Calculated properties

formula & space group & system & measured & method & result \\
\hline
Ga2GeO5 & Pnnm & - & density = 4.98 g/cm³ & HSE06 & theoretical minimum direct band gap 4.50 eV; density 4.92 g/cm^3; energy above the convex hull of competing phases -4 meV/atom \\
BiMgPt & F4̄3m & - & - & r2SCAN & atomic volume 23 Å³/atom \\
perovskite CrInO₃ & - & - & - & r²SCAN+U & G-modulus 99 GPa; tensile modulus 257 GPa \\
Al₂Cr₃Mn & P4mm & - & - & r2SCAN & density 5.37 g/cm^3; energy above the convex hull of competing phases 49 meV/atom; cohesive energy Ec 3.63 eV per atom; DOS at the Fermi level 0.44 per eV per atom \\
Co₄Pt & I4/m & (100) surface plane & - & r2SCAN & work function Φ 4.4 eV \\
Ga₂SiTe & I4̄2d & - & - & AFQMC on cohesion (against r²SCAN) & AFQMC correction to E_coh 0.09 eV per atom \\
CrO₃V & R3̄ & - & - & r²SCAN+U & max. atomic moment 2.41 Bohr magnetons; magnetisation μ0M 0.00 T; E(lowest non-FM order) − E(FM) -22 meV per magnetic atom \\
AlFeH₆Li & P6₃ & species: H2, start: crystal & - & PBEsol & ΔE for H₂ release 0.31 eV per molecule; mass loss as H₂ in the first decomposition step 4.73 % \\